Computed values

(1 0 0) KRh2P2 surface (I4/mmm, No. 139), d_slab = 3.9 Å by r²SCAN+D3(BJ)-ATM → electronic DOS in a window of about ±0.2 eV centered on the Fermi energy 0.811 states/eV per atom
Pd4AgO8 (C2/m), (110) surface, 15.6 Å film by HSE12s → electronic DOS in a window of about ±0.2 eV centered on the Fermi energy 0.288 states/eV per atom
(0 1 0) Pd5Ag surface (Cmmm, No. 65), d_slab = 11.7 Å by r2SCAN → electronic DOS in a window of about ±0.2 eV centered on the Fermi energy 1.345 states/eV per atom
(0 0 1) Ti3Ta2C4 surface (C2/m, No. 12), d_slab = 13.0 Å by r²SCAN+SOC → electronic DOS in a window of about ±0.2 eV centered on the Fermi energy 0.445 states/eV per atom
Ta3AsP2 (P-6m2), (11-20) surface, 9.9 Å film by r2SCAN → electronic DOS in a window of about ±0.2 eV centered on the Fermi energy 0.332 states/eV per atom
TaWMo2C4 (P3m1, No. 156) by vdW-DF-cx → electronic DOS in a window of about ±0.2 eV centered on the Fermi energy 0.347 states/eV per atom
ScMnGe (I4/mmm) by LDA → electronic DOS in a window of about ±0.2 eV centered on the Fermi energy 0.926 states/eV per atom, spin polarization around the Fermi energy -24.18 %, largest local magnetic moment (spin contribution) 1.606 Bohr magnetons
(0 1 0) MgNi5P2 surface (Immm, No. 71), d_slab = 15.9 Å by PBEsol → electronic DOS in a window of about ±0.2 eV centered on the Fermi energy 0.601 states/eV per atom
MnRhPtAl (F-43m, No. 216) by HLE17 → electronic DOS in a window of about ±0.2 eV centered on the Fermi energy 0.392 states/eV per atom, Fermi-surface average of vF 5.655 10⁵ m/s, spin polarization around the Fermi energy -2.16 %, largest local magnetic moment (spin contribution) 4.150 Bohr magnetons
V3Te2 (I4/mmm, No. 139), nanosheet, 3-layer by HSE06+D3(BJ) → electronic DOS in a window of about ±0.2 eV centered on the Fermi energy 0.553 states/eV per atom
(11-20) PtNi2Cu3 surface (P-6m2, No. 187), d_slab = 6.4 Å by HSE06 → electronic DOS in a window of about ±0.2 eV centered on the Fermi energy 0.278 states/eV per atom, spin polarization around the Fermi energy -5.06 %, largest local magnetic moment (spin contribution) 1.028 Bohr magnetons
ScFeAl2 (P4/mmm, No. 123) by HSE06 → electronic DOS in a window of about ±0.2 eV centered on the Fermi energy 0.294 states/eV per atom, spin polarization around the Fermi energy 24.51 %, largest local magnetic moment (spin contribution) 2.669 Bohr magnetons
TiPt2 (Immm), (010) surface, 5.7 Å film by r2SCAN → electronic DOS in a window of about ±0.2 eV centered on the Fermi energy 0.905 states/eV per atom
Sn3AsTe2 (I4/mmm, No. 139) by PBEsol (remark: doubtful) → electronic DOS in a window of about ±0.2 eV centered on the Fermi energy 0.433 states/eV per atom
(1 0 0) YNiSiN surface (P4/nmm, No. 129), d_slab = 9.0 Å by r2SCAN → electronic DOS in a window of about ±0.2 eV centered on the Fermi energy 0.570 states/eV per atom
IrRh2Al3 (P4/mmm, No. 123) by PBEsol → electronic DOS in a window of about ±0.2 eV centered on the Fermi energy 0.282 states/eV per atom, Hill shear modulus 113.3 GPa, E_Hill 290.8 GPa, elastic stiffness coefficient c11 354.1 GPa, elastic stiffness coefficient c12 157.5 GPa, elastic stiffness coefficient c13 161.4 GPa